| Formula | Method | Remark | Single-path hopping rate in the second most favourable direction at 25 °C [s⁻¹] | Single-path hopping rate in the second most favourable direction at 100 °C [s⁻¹] | Single-path hopping rate in the second most favourable direction at 250 °C [s⁻¹] | Single-path hopping rate in the second most favourable direction at 400 °C [s⁻¹] |
|---|---|---|---|---|---|---|
| a single Pd adatom on bare β-Mo2N(001) | transition-state theory on RPBE with rev-vdW-DF2's prefactor | the same calculation in r2SCAN+rVV10 missed its lab check on barriers | 1.4e-09 | 2.7e-05 | 2.0 | 1000 |